r2SCAN gives Ta2Rh2InSb in I-42d a mean Bader atomic volume of tantalum of 16.2 Å3, a mean Bader atomic volume of rhodium of 21.1 Å3, a mean Bader atomic volume of indium of 19.6 Å3 and a mean Bader atomic volume of antimony of 22.3 Å3. r2SCAN predicts that TlPbYF₆ in P4₂nm, No. 102 has a mean Bader atomic volume of thallium of 31.3 Å3, a mean Bader atomic volume of lead of 23.5 Å3, a mean Bader atomic volume of yttrium of 12.7 Å3 and a mean Bader atomic volume of fluorine of 18.3 Å3. r2SCAN predicts that RaPd₂S₄ in P2₁/m, No. 11 has a mean Bader atomic volume of radium of 30.3 Å3, a mean Bader atomic volume of palladium of 19.6 Å3 and a mean Bader atomic volume of sulfur of 23.2 Å3. r2SCAN predicts that Y2Zr2S7 in Imm2 has a mean Bader atomic volume of yttrium of 14.0 Å3, a mean Bader atomic volume of zirconium of 12.7 Å3 and a mean Bader atomic volume of sulfur of 23.6 Å3.